InAlSe2 [I4/mcm] was studied in DFT-HSE06, where its computed E_gap equals 0.12 eV.
Within DFT-r2SCAN, Ag2BeGeSe4 [I-4] is found to have a mass per unit volume of 5.53 g/cm3, a formation energy ΔE_cp relative to the most competing phases of 7 meV atom⁻¹ and a cohesion energy of 3.35 eV atom⁻¹.
Within r2SCAN+rVV10, a neutral tellurium vacancy (VTe) in CdZn3Te4 [P-4m2] is found to have a net magnetic moment of the vacancy supercell relative to the pristine supercell of 0.00 μB.
Ti5NbC3 [C2/m] was studied in DFT-r2SCAN, where its mean surface energy of the equilibrium morphology equals 2.09 J m-2, its degree of flatness of the equilibrium particle shape equals 1.25, its elongation of the crystal's equilibrium form equals 1.02, its sphericity Ψ of the equilibrium particle shape equals 0.87 and its energy of formation of a 5 nm nanocrystal equals -0.449 eV atom⁻¹.
Within DFT-r2SCAN, fluorine at an interstitial site (F_{i}) in Mn2FeGe3 [Cmmm] is found to have a F binding energy (one added atom) of 2.84 eV, a ΔV on adding one F atom of 5.2 Å^3 and a M_tot(host cell + one F atom) − M_tot(host cell) of 0.13 μB.
Hf6Co23(110) [Fm-3m] was studied in DFT-r2SCAN (remark: on the Hf2Co11 side of (110), with the saddle 0.67 eV below the gas), where its r2SCAN activation energy for NH3 dissociation from the gas phase equals 0.00 eV.
Bi2In4Se9 [P21/m] was studied in a fit to the RPA's screening (on r2SCAN's bands), where its range-separation parameter μ equals 1.19 Å⁻¹.
Within r2SCAN, against HSE06's band edges, palladium on a lattice site (PdGe) in Ge-I is found to have an acceptor charge transition level referenced to the VBM of 0.50 eV and a trap depth of the deepest defect level, relative to the nearest band edge of 0.27 eV.
Within DFT-r2SCAN, HfZrO4(111) [P21] (remark: may be polar) is found to have a γ_surf of 1.59 J m-2.
Ti8W2Os [C2/m] was studied in DFT-r2SCAN, where its bulk modulus K equals 158 GPa.
Within DFT-r2SCAN, Tb3GaO6(131) [Cmc21] is found to have a γ_surf of 1.42 J m-2.
Sc2AsS [Pnma] was studied in DFT-r2SCAN, where its bulk modulus K equals 94 GPa.
Cd2Zn2TeSe3 [C2] was studied in a fit to the RPA's screening (on r2SCAN's bands), where its range-separation parameter μ equals 1.17 Å⁻¹.
HfZrC2(10-14) [R-3m] was studied in DFT-r2SCAN, where its work function equals 4.13 eV.
Cu15Cd8TiSn8Te16S16 [P1] was studied in DFT-HSE06, where its computed E_gap equals 0.57 eV.
Within DFT-r2SCAN, Ba16YAg8Sc7O32 [I4/mmm] is found to have an average volume per atom of 18.1 Å³/atom.
MnCu3Si8P12 [P1] was studied in HSEsol, where its computed E_gap equals 0.00 eV.
Within DFT-HSE06, SnGeO4 [Cmmm] is found to have an electron complexity factor (HSE06) of 1, a HSE06 electron effective mass along the lightest direction of 0.21 m_e, a largest principal electron effective mass (HSE06) of 0.28 m_e, an assured N_v*K* for electrons (HSE06) of 1, an assured DOS mass m_d* for electrons from HSE06 of 0.24 m_e and a smallest vertical energy difference, up to 5 eV, between the electron band and the next band near the conduction band edge in HSE06 of 4.61 eV.
Cu2MnGeSe4(001) [I-42m] (slab: large) was studied in DFT-r2SCAN, where its r²SCAN adsorption energy of O equals 1.98 eV, its OOH adsorption energy using the regularized-restored SCAN (r²SCAN) functional equals 4.28 eV and its difference in adsorption energy (O minus OOH) at the r2SCAN level equals -2.30 eV.
Within a hydrogen-like model (on r2SCAN+rVV10's band mass), interstitial Mg in In4AsP3 [P-43m] (remark: a hydrogen-like estimate) is found to have a donor depth below E_c of 0.01 eV and a trap depth of the deepest defect level, relative to the nearest band edge of 0.03 eV.
Zr6N [P-31m] was studied in RPBE (remark: −3.20 eV and −3.32 eV on other faces), where its ΔE_CO* (RPBE) equals -2.612 eV.
In2GeTe [I-42d] was studied in DFT-r2SCAN, where its mass per unit volume equals 5.45 g/cm3, its formation energy ΔE_cp relative to the most competing phases equals -9 meV atom⁻¹ and its cohesion energy equals 2.99 eV atom⁻¹.
Within DFT-r2SCAN, TiTa6W5 [P2/m] is found to have an elastic shear modulus of 73 GPa and an elastic modulus of 198 GPa.
BiSb3Te3S3 [Cm] was studied in r2SCAN+rVV10, where its vacuum level difference across the freestanding monolayer equals 0.43 eV.